Computed values

r²SCAN+D3(BJ) gives orthorhombic BaS₂ [Cmmm] a theoretical density of 3.851 g/cm3, a ⟨dNN⟩ of 2.484 Å, a lattice constant a of 4.329 Å, a b-axis lattice constant of 9.508 Å, a c lattice constant of 4.220 Å and a shortest interatomic distance involving Ba of 3.204 Å. When BaS2 (YbS2 type, C2/c) is measured, the density is 3.84 g/cm³ (single crystal, X-ray density, X-ray diffraction). PBEsol predicts that cubic Co₃Ni [Pm3̄m] has a theoretical density of 9.423 g/cm3, a ⟨dNN⟩ of 2.448 Å, a lattice constant a of 3.462 Å and a shortest interatomic distance involving Ni of 2.448 Å. r²SCAN+D3(BJ) predicts that body-centered cubic As has a theoretical density of 6.809 g/cm3, a ⟨dNN⟩ of 2.874 Å, a lattice constant a of 3.318 Å and a shortest interatomic distance involving As of 2.874 Å. As measured, As (grey, R-3m) has a density of 5.78 g/cm³ (293 K). PBE gives rhombohedral ZrSi₃N₄ [R3̄m] a theoretical density of 5.046 g/cm3, a ⟨dNN⟩ of 1.991 Å, a lattice constant a of 2.902 Å, a c lattice constant of 31.35 Å and a ⟨d⟩ from the Si site to its 6 NNs of 2.025 Å.